{"compound": "hexagonal IrMgB", "space_group": "P6222", "method": "r2SCAN", "magnetization M [Bohr magnetons per atom]": 0.00}
{"compound": "tetragonal WSrO4", "space_group": "I-42m", "method": "HSE06", "magnetization M [Bohr magnetons per atom]": 0.00}
{"compound": "hexagonal IrNi4Re3", "space_group": "P-6m2", "method": "r2SCAN", "magnetization M [Bohr magnetons per atom]": 0.23}
{"compound": "rhombohedral YKSe2", "space_group": "R-3m", "method": "r2SCAN+rVV10", "magnetization M [Bohr magnetons per atom]": 0.00}
{"compound": "monoclinic Cr3Li3SiO8", "space_group": "P2/m", "method": "r2SCAN+U", "magnetization M [Bohr magnetons per atom]": 0.00}
{"compound": "trigonal Al2Co2Cs4O9", "space_group": "P-3", "method": "r2SCAN+U", "magnetization M [Bohr magnetons per atom]": 0.00}
{"compound": "monoclinic VOBr2", "space_group": "C2/c", "method": "r2SCAN+U+rVV10", "magnetization M [Bohr magnetons per atom]": 0.25}
{"compound": "Ti2Co3Ni3", "space_group": "P63/mmc", "method": "r2SCAN", "magnetization M [Bohr magnetons per atom]": 0.36}
{"compound": "rhombohedral MgLiF3", "space_group": "R-3c", "method": "r2SCAN0", "magnetization M [Bohr magnetons per atom]": 0.00}
{"compound": "rhombohedral Tl4Pd3NaCs2", "space_group": "R3m", "method": "r2SCAN", "magnetization M [Bohr magnetons per atom]": 0.05}
{"compound": "orthorhombic Eu3PbS4", "space_group": "Cmmm", "method": "r2SCAN+rVV10", "magnetization M [Bohr magnetons per atom]": 2.62}
{"compound": "orthorhombic RbOH·H2O", "space_group": "Cmc21", "method": "r2SCAN+rVV10", "magnetization M [Bohr magnetons per atom]": 0.00}
{"compound": "hexagonal V6ScGe4Si2", "space_group": "P6/mmm", "method": "r2SCAN", "magnetization M [Bohr magnetons per atom]": 0.00}
{"compound": "ReCoSi", "space_group": "Cmcm", "method": "r2SCAN", "magnetization M [Bohr magnetons per atom]": 0.00}
{"compound": "Cs2Ni3S4", "space_group": "Fmmm", "method": "r2SCAN", "magnetization M [Bohr magnetons per atom]": 0.00}
{"compound": "orthorhombic Cu2KCl3", "space_group": "Cmcm", "method": "r2SCAN", "magnetization M [Bohr magnetons per atom]": 0.00}
{"compound": "Fe3GeN4", "space_group": "Pmn21", "method": "r2SCAN", "magnetization M [Bohr magnetons per atom]": 0.00}
{"compound": "KAu2H7", "space_group": "C2", "method": "r2SCAN", "magnetization M [Bohr magnetons per atom]": 0.00}
{"compound": "orthorhombic CuNi6Mo3", "space_group": "Pmmm", "method": "PBE", "magnetization M [Bohr magnetons per atom]": 0.00}
{"compound": "pyrite-type MgO2", "method": "r2SCAN", "magnetization M [Bohr magnetons per atom]": 0.00}
{"compound": "rhombohedral SnLiTe2", "space_group": "R-3m", "method": "r2SCAN", "magnetization M [Bohr magnetons per atom]": 0.00}
{"compound": "cubic Rb2Ba2O6", "space_group": "I213", "method": "r2SCAN", "magnetization M [Bohr magnetons per atom]": 0.00}
{"compound": "orthorhombic V2USrO6", "space_group": "Pmn21", "method": "r2SCAN", "magnetization M [Bohr magnetons per atom]": 0.00}
{"compound": "cotunnite HfO2", "method": "PBE", "magnetization M [Bohr magnetons per atom]": 0.00}